{"formula": "amorphous form of InGaZnO₄", "case": "O atom (bonded to 2 In, 1 Ga and 1 Zn; 3.34 Å from the defect) at interstitial H (charge +1; as a hydroxyl; nearest metals Zn at 2.5 Å, Zn at 2.5 Å, In at 2.6 Å, In at 2.8 Å and In at 3.1 Å)", "xc": "r2SCAN meta-GGA", "remark": "such values missed their lab check; a learned potential made the glass; includes a lasting rearrangement of the glass", "electric quadrupole coupling constant C_Q of the O-17 nucleus [MHz]": 1.82, "EFG asymmetry parameter η": 0.45}
{"formula": "amorphous In-Zn-O with In:Zn = 1:3", "case": "O atom (neighbours Zn at 1.84 Å (which has 3 O), Zn at 2.01 Å (4 O), Zn at 2.08 Å (4 O), Zn at 2.35 Å (5 O); 3.54 Å from the defect) at an O vacancy (charge +2; the missing O was bonded to 1 In and 3 Zn; nearest metals In at 2.1 Å, Zn at 2.3 Å, Zn at 2.7 Å, Zn at 3.1 Å and Zn at 3.2 Å)", "xc": "LAK on r2SCAN geometries", "remark": "such values missed their lab check; a learned potential made the glass", "electric quadrupole coupling constant C_Q of the O-17 nucleus [MHz]": 3.26, "EFG asymmetry parameter η": 0.30}
{"formula": "amorphous In-Ga-Zn-O (In:Ga:Zn = 1:3:2)", "case": "O atom (bonded to 1 In, 2 Ga and 1 Zn at 1.93 to 2.16 Å), undefected host, quenched structure no. 7", "xc": "HSE06 on r2SCAN geometries", "remark": "such values missed their lab check; a learned potential made the glass", "electric quadrupole coupling constant C_Q of the O-17 nucleus [MHz]": -2.18}
{"formula": "amorphous In-Ga-Zn-O (In:Ga:Zn = 3:1:1)", "case": "O atom (bonded to 2 In and 1 Ga; 3.12 Å from the defect) at interstitial H (charge -1; as a hydroxyl; nearest metals Ga at 2.5 Å, In at 2.7 Å, In at 3.0 Å, In at 3.0 Å and In at 3.3 Å)", "xc": "r2SCAN meta-GGA", "remark": "such values missed their lab check; a learned potential made the glass; it may ionize in a larger cell; metals trap two of the electrons, and in HSE06 such forms are almost never as stable as charge +1; includes a lasting rearrangement of the glass", "electric quadrupole coupling constant C_Q of the O-17 nucleus [MHz]": 2.93, "EFG asymmetry parameter η": 0.57}
{"formula": "amorphous In-Ga-Zn oxide (In:Ga:Zn = 1:2:1)", "case": "O atom (bonded to 1 In and 2 Ga at 1.83 to 2.13 Å), defect-free, quenched sample 3", "xc": "HSE06 on r2SCAN geometries", "remark": "such values missed their lab check; a learned potential made the glass", "electric quadrupole coupling constant C_Q of the O-17 nucleus [MHz]": 3.62}
{"formula": "amorphous In-Ga-Zn-O (In:Ga:Zn = 1:1:2)", "case": "O atom (bonded to 3 In; 3.26 Å from the defect) at an O vacancy (charge 0; the missing O was bonded to 3 In and 1 Zn; nearest metals In at 1.8 Å, Zn at 1.8 Å, In at 2.2 Å, In at 2.9 Å and Zn at 3.7 Å)", "xc": "LAK on r2SCAN geometries", "remark": "such values missed their lab check; a learned potential made the glass", "electric quadrupole coupling constant C_Q of the O-17 nucleus [MHz]": 1.95}
{"formula": "amorphous form of Ga₂O₃", "case": "O atom (bonded to 3 Ga; 1.43 Å from the defect) at an O vacancy (charge +2; the missing O was bonded to 3 Ga; nearest metals Ga at 1.9 Å, Ga at 2.1 Å, Ga at 2.3 Å, Ga at 3.0 Å and Ga at 3.1 Å)", "xc": "r2SCAN meta-GGA", "remark": "such values missed their lab check; a learned potential made the glass; includes a lasting rearrangement of the glass", "electric quadrupole coupling constant C_Q of the O-17 nucleus [MHz]": 6.31, "EFG asymmetry parameter η": 0.48}